Computed values

trigonal TiSnS4 in P3m1
functional: MACE-MPA-0+D3(BJ) (machine-learned potential)
formation energy: -0.93 eV/atom

trigonal InAlN2 in P3m1, -1.5% uniaxial strain along [0001]
functional: PBEsol
volume: 12.8 Å³/atom

PbRuO2S in P4/mmm
functional: MACE-MPA-0 (machine-learned potential)
elastic constant C44: 14.85 GPa
Poisson's ratio (Hill average): 0.399

monoclinic MgCd4Zn3O8 in Pm, -1.2% uniaxial strain along [001]
functional: LDA
hole mass (harmonic mean over directions): 0.273 m_e
energy relative to the unstrained cell: 0.431 meV/atom
uniaxial stress, positive in tension: -0.860 GPa